| formula | system | functional | remark | mean phonon relaxation rate due to defect scattering at 0.5 THz [ns⁻¹] | mean phonon relaxation rate due to defect scattering at 1 THz [ns⁻¹] | mean phonon relaxation rate due to defect scattering at 1.5 THz [ns⁻¹] | mean phonon relaxation rate due to defect scattering at 2 THz [ns⁻¹] | mean phonon relaxation rate due to defect scattering at 3 THz [ns⁻¹] | mean phonon relaxation rate due to defect scattering at 4 THz [ns⁻¹] |
|---|---|---|---|---|---|---|---|---|---|
| zinc-blende Ge0.5Si0.5 | substitutional Pt on the Si site, ordered model, charge q = 0, n_def = 1×10²⁰ cm⁻³ | PBEsol (partly with r²SCAN force constants) + T-matrix and Boltzmann transport | the same calculation in r2SCAN missed its lab check; rough, as its electronic state depends on the k-points; the real, disordered material conducts heat much less well; rough, as an atom is too loosely held to be harmonic; the force constants are rough | 29 | 21 | 58 | 190 | 95 | 90 |